Q: What does HSE06 at r²SCAN's lattice give for Si on Y's site next to interstitial H in cubic Y2O3 (Ia-3) (charge +2, C1 symmetry)?
A: The bond length H-O (at the defect) is 0.983 Å, the distance H···O (to the nearest acceptor that the defect's H faces) is 1.753 Å and the mean distance from Si to 4 O neighbours (for the defect's Si) is 1.683 Å.

Task: estimate the DFT-r2SCAN result for a hydrogen–vacancy defect pair (H_i–V_Be) in alpha-BeO (q = -1, point group Cs).
Answer: bond length H-O (at the defect) 0.996 Å, distance H···O (to the nearest acceptor that the defect's H faces) 2.097 Å and net spin moment 0 μB

Task: estimate the HSE06 at r²SCAN's lattice result for a hydrogen–strontium defect pair (H_i–Sr_La) in rhombohedral perovskite LaAlO3 (C1 geometry, q = 0).
Answer: bond length H-O (at the defect) 0.977 Å and distance H···O (to the nearest acceptor that the defect's H faces) 1.735 Å

Task: estimate the DFT-r2SCAN result for a hydrogen–magnesium defect pair (H_i–Mg_Hf) in ferroelectric orthorhombic HfO2 (C1 geometry, q = -1).
Answer: bond length H-O (at the defect) 0.970 Å, distance H···O (to the nearest acceptor that the defect's H faces) 2.075 Å and net spin moment 0 μB

Task: estimate the PBEsol at r²SCAN's lattice result for Sr on La's site next to interstitial H in hexagonal La2O3 (P-3m1) (charge 0, C1 symmetry).
Answer: bond length H-O (at the defect) 0.993 Å and distance H···O (to the nearest acceptor that the defect's H faces) 1.961 Å